Calculated properties

Q: What does r²SCAN give for FePd₃ (I4/mmm)?
A: The net spin moment is 1.04 μB/atom.
As measured, FePd3 (Cu3Au type, Pm-3m) has a saturation moment per atom of 1.09 μB (0 K, ordered state).

Q: What does OFR2 give for Co₅Ni₃Pd₂ (Amm2)?
A: The net spin moment is 1.15 μB/atom.

Q: What does rMGGAC give for KFeO₆I (P312) (external pressure of 5 GPa)?
A: The net spin moment is 0.22 μB/atom.

Task: estimate the HSE result for TiCr₂Pd₉ (P4/mmm).
Answer: net spin moment 0.57 μB/atom